Simulation summary

compound & case & theory & remark & result \\
\hline
amorphous SiO$_2$ surface bearing 4.1 OH groups per nm² & reaction [C7H17NO2Si]H* + Ru(EtCp)2 → [C7H17NO2Si]Ru(EtCp)* + EtCpH (Ru(EtCp)2 = bis(ethylcyclopentadienyl)ruthenium) at a full inhibitor layer of (3-aminopropyl)triethoxysilane (bound by APTES + H* → SiC7H18NO2* + C2H6O; 1.4 per nm²), 1.45 nm² cell, gas at 10 Pa & transition-state theory on ωB97M-V//r²SCAN+rVV10 & not checked against measurements; an unconfirmed saddle; one patch of a glass that a learned potential made; the slab has a lower form; with estimated vibrations & log10[k(250 °C)/s⁻¹] for the adsorbed precursor state reacting -19.1 \\
clean TiN (100) facet & reaction [C5H9O2]* + MoCl5 → Cl* + [C5H9O2]MoCl4* at a full inhibitor layer of pivalic acid (bound by tBuCOOH → C5H9O2* + ½ H2; 3.9 per nm²), less one molecule per cell,, 1.78 nm² cell, gas at 10 Pa & transition-state theory on optB88-vdW//r²SCAN+rVV10 & not checked against measurements; each molecule is taken to wait as the bound ion; from a constrained structure, not a true saddle; the adsorbed precursor is ionized, so this holds only at about one per cell; with estimated vibrations & log10[k(400 °C)/s⁻¹] for the adsorbed precursor state reacting -10.3 \\
amorphous Si$_2$N$_2$O with surface coverages of 1.7 nm⁻² for NH$_2$, 3.4 nm⁻² for OH and 3.4 nm⁻² for NH & reaction N-H* + Si3H8 → N-SiH2(SiH3)* + SiH4, 1.18 nm² cell, gas at 10 Pa & transition-state theory on rev-vdW-DF2//r²SCAN+rVV10 & this method missed its lab check on sticking probabilities; its edge-sharing tetrahedra may be unusually reactive; one patch of a glass that a learned potential made; the slab has a lower form; with estimated vibrations & log10[k(250 °C)/s⁻¹] for the adsorbed precursor state reacting -3.1 \\
amorphous TiO2 with 4.1 OH per nm² & reaction O-H* + Ru(tmm)(CO)3 → O-Ru(CO)3(tmm·H)* (Ru(tmm)(CO)3 = tricarbonyl(trimethylenemethane)ruthenium) at a full inhibitor layer of butanethiol (bound by BuSH + OH* → C4H9S* + H2O; 2.7 per nm²), less one molecule per cell,, 1.46 nm² cell, gas at 10 Pa & transition-state theory on optB88-vdW//r²SCAN+rVV10 & not checked against measurements; one patch of a glass that a learned potential made; with estimated vibrations & log10[k(250 °C)/s⁻¹] for the adsorbed precursor state reacting 4.2 \\
amorphous Al$_2$O$_3$ surface bearing 7.2 OH groups per nm² & reaction O-[C4H12NSi]* + MoCp2H2 → O-MoH(C5H5)2* + [C4H12NSi]H (MoCp2H2 = bis(cyclopentadienyl)dihydridomolybdenum) at a full inhibitor layer of bis(dimethylamino)dimethylsilane (bound by SiMe2(NMe2)2 + H* → SiC4H12N* + C2H7N; 1.8 per nm²), 1.11 nm² cell, gas at 10 Pa & transition-state theory on ωB97M-V//r²SCAN+rVV10 & not checked against measurements; from a constrained structure, not a true saddle; one patch of a glass that a learned potential made; the slab has a lower form; the true top may be higher; with estimated vibrations & log10[k(250 °C)/s⁻¹] for the adsorbed precursor state reacting -14.0 \\
bare ruthenium(0001) & reaction Hf(MeCp)2Me(OMe) → Hf(MeCp)2(OMe)* + Me* (Hf(MeCp)2Me(OMe) = methoxo(methyl)bis(methylcyclopentadienyl)hafnium) at a full inhibitor layer of (dimethylamino)trimethylsilane (bound by SiMe3(NMe2) → SiC5H14N* + ½ H2; 1.9 per nm²), 1.57 nm² cell, gas at 10 Pa & transition-state theory on optB88-vdW//r²SCAN+rVV10 & not checked against measurements; from a constrained structure, not a true saddle; the inhibitors move aside, over an unknown barrier; the top may be a constrained point on the way into the layer; with estimated vibrations & log10[k(250 °C)/s⁻¹] for the adsorbed precursor state reacting 1.1 \\
(0001) surface of wurtzite CoO bearing 5.7 bridging OH groups per square nanometre, representing cobalt native oxide & reaction MoO2Cl2 → MoO2Cl* + Cl* at a full inhibitor layer of acetic acid (bound by AcOH + OH* → C2H3O2* + H2O; 5.7 per nm²), 1.40 nm² cell, gas at 10 Pa & transition-state theory on HSE06-D3(BJ)//r²SCAN+rVV10 & not checked against measurements; from a constrained structure, not a true saddle; its electronic state is in doubt; with estimated vibrations & log10[k(400 °C)/s⁻¹] for the adsorbed precursor state reacting 3.7 \\
bare tungsten(110) & reaction HfCp(NMe2)3 → Hf(C5H5)(NMe2)2* + NMe2* (HfCp(NMe2)3 = (cyclopentadienyl)tris(dimethylamido)hafnium) at a full inhibitor layer of butyl(dimethylamino)dimethylsilane (bound by SiMe2(nBu)(NMe2) → SiC8H20N* + ½ H2; 2.0 per nm²), 1.48 nm² cell, gas at 10 Pa & transition-state theory on rev-vdW-DF2//r²SCAN+rVV10 & not checked against measurements; from a constrained structure, not a true saddle; with estimated vibrations & log10[k(250 °C)/s⁻¹] for the adsorbed precursor state reacting -34.2 \\
H-terminated Si(100)-(2×1), one H per surface dimer atom & reaction Si-H* + aniline → Si-NHPh* + H2, 1.18 nm² cell, gas at 10 Pa & transition-state theory on optB88-vdW//r²SCAN+rVV10 & r2SCAN+rVV10 missed its lab check on sticking probabilities; a lower path may exist; with estimated vibrations & log10[k(250 °C)/s⁻¹] for the adsorbed precursor state reacting -5.0 \\
amorphous Si$_3$N$_4$, surface groups: 4.3 NH$_2$/nm² + 4.3 NH/nm² & reaction N-H* + SiH(NMe2)3 → N-Si(NMe2)3* + H2 (SiH(NMe2)3 = tris(dimethylamino)silane), 1.16 nm² cell, gas at 10 Pa & transition-state theory on ωB97M-V//r²SCAN+rVV10 & r2SCAN+rVV10 missed its lab check on sticking probabilities; its edge-sharing tetrahedra may be unusually reactive; one patch of a glass that a learned potential made; the adsorbed and transition states count from slightly different forms of the surface; the slab has a lower form; with estimated vibrations & log10[k(250 °C)/s⁻¹] for the adsorbed precursor state reacting -6.4 \\
bare molybdenum(110) & reaction [C4H10O3P]* + Mo(PhEt)2 → [C4H10O3P]Mo(PhEt)* + PhEt (Mo(PhEt)2 = bis(ethylbenzene)molybdenum) at a full inhibitor layer of butylphosphonic acid (bound by BuPO3H2 → PC4H10O3* + ½ H2; 5.9 per nm²), less one molecule per cell,, 1.54 nm² cell, gas at 10 Pa & transition-state theory on optB88-vdW//r²SCAN+rVV10 & not checked against measurements; from a constrained structure, not a true saddle; its electronic state is in doubt; the reference layer relaxed to a lower form; with estimated vibrations & log10[k(250 °C)/s⁻¹] for the adsorbed precursor state reacting -35.7 \\
amorphous HfO$_2$ surface bearing 6.7 OH groups per nm² & reaction Ru(tmm)(CO)3 → Ru(tmm)(CO)2* + CO (Ru(tmm)(CO)3 = tricarbonyl(trimethylenemethane)ruthenium) at a full inhibitor layer of acetylacetone (enol) (bound by Hacac + OH* → C5H7O2* + H2O; 3.3 per nm²), less one molecule per cell,, 1.19 nm² cell, gas at 10 Pa & transition-state theory on HSE06-D3(BJ)//r²SCAN+rVV10 & not checked against measurements; from a constrained structure, not a true saddle; one patch of a glass that a learned potential made; with estimated vibrations & log10[k(250 °C)/s⁻¹] for the adsorbed precursor state reacting -9.8 \\
amorphous WO$_3$ surface bearing 4.1 OH groups per square nanometer, a model of the native oxide on W metal & reaction Hf(MeCp)2Me2 → Hf(MeCp)2Me* + Me* (Hf(MeCp)2Me2 = dimethylbis(methylcyclopentadienyl)hafnium), 1.46 nm² cell, gas at 10 Pa & transition-state theory on optB88-vdW//r²SCAN+rVV10 & r2SCAN+rVV10 missed its lab check on sticking probabilities; one patch of a glass that a learned potential made; with estimated vibrations & log10[k(250 °C)/s⁻¹] for the adsorbed precursor state reacting 4.8 \\
amorphous Ta2O5 with 4.7 OH per nm² & reaction HfI4 → HfI3* + I*, 1.27 nm² cell, gas at 10 Pa & transition-state theory on ωB97M-V//r²SCAN+rVV10 & r2SCAN+rVV10 missed its lab check on sticking probabilities; a lower path may exist; includes a surface proton's move; one patch of a glass that a learned potential made; the saddle covers only part of the step; the slab has a lower form; with estimated vibrations & log10[k(250 °C)/s⁻¹] for the adsorbed precursor state reacting 4.4 \\
bare tantalum(110) & reaction aniline → NHPh* + H* (by N-H scission), 1.23 nm² cell, gas at 10 Pa & transition-state theory on optB88-vdW//r²SCAN+rVV10 & r2SCAN+rVV10 missed its lab check on sticking probabilities; with estimated vibrations & log10[k(250 °C)/s⁻¹] for the adsorbed precursor state reacting 7.3 \\
bare copper(111) & reaction MeSH → CH3S* + H* (by C-H scission; MeSH = methanethiol), 0.88 nm² cell, gas at 10 Pa & transition-state theory on rev-vdW-DF2//r²SCAN+rVV10 & this method missed its lab check on sticking probabilities; with estimated vibrations & log10[k(250 °C)/s⁻¹] for the adsorbed precursor state reacting -0.2 \\
bare TiSi$_2$(001) in the C54 phase & reaction MoCl5 → MoCl5* (between the inhibitors) at a full inhibitor layer of butylphosphonic acid (bound by BuPO3H2 → PC4H10O3* + H*; 3.8 per nm²), 1.57 nm² cell, gas at 10 Pa & transition-state theory on optB88-vdW//r²SCAN+rVV10 & not checked against measurements; each molecule is taken to wait as the bound ion; from a constrained structure, not a true saddle; the adsorbed precursor is ionized, so this holds only at about one per cell; the slab has a lower form; the top may be a constrained point on the way into the layer; with estimated vibrations & log10[k(400 °C)/s⁻¹] for the adsorbed precursor state reacting 9.2 \\
Si0.5Ge0.5(100), with OH on each dimer's Si and H on its Ge, on alternate sides of the row & reaction Ge-H* + aniline → Ge-NHPh* + H2, 1.22 nm² cell, gas at 10 Pa & transition-state theory on optB88-vdW//r²SCAN+rVV10 & r2SCAN+rVV10 missed its lab check on sticking probabilities; one random arrangement of the alloy; with estimated vibrations & log10[k(250 °C)/s⁻¹] for the adsorbed precursor state reacting -3.7 \\
Cu$_2$O(100) with a bridging OH density of 5.6 nm⁻², as a model of the native oxide on Cu & reaction Ti(NMe2)4 → Ti(NMe2)3* + NMe2* (with further changes of bonds; Ti(NMe2)4 = tetrakis(dimethylamido)titanium), 1.43 nm² cell, gas at 10 Pa & transition-state theory on HSE06-D3(BJ)//r²SCAN+rVV10 & r2SCAN+rVV10 missed its lab check on sticking probabilities; with estimated vibrations & log10[k(250 °C)/s⁻¹] for the adsorbed precursor state reacting 3.5 \\
hydroxylated monoclinic ZrO2(-111), with 4.5 bridging OH per nm², carrying the product of O-H* + RuO4 → O-RuO3(OH)* & reaction RuO3(OH)* + H2 → RuHO3* + H2O, 1.33 nm² cell, gas at 10 Pa & transition-state theory on HSE06-D3(BJ)//r²SCAN+rVV10 & not checked against measurements; with estimated vibrations & log10[k(250 °C)/s⁻¹] for the adsorbed precursor state reacting 1.6 \\
AlN(0001) with every outermost Al atom capped, 75% by NH$_2$ and 25% by NH$_3$ & reaction N-H* + HfCp2Cl2 → N-Hf(C5H5)Cl2* + CpH (with that N pulled off the surface, so that the unit has no bond to the surface; HfCp2Cl2 = dichlorobis(cyclopentadienyl)hafnium), 1.00 nm² cell, gas at 10 Pa & transition-state theory on rev-vdW-DF2//r²SCAN+rVV10 & this method missed its lab check on sticking probabilities; a higher saddle may lie on the way; a lower path may exist; the polar slab has an unscreened field; with estimated vibrations & log10[k(250 °C)/s⁻¹] for the adsorbed precursor state reacting -13.6 \\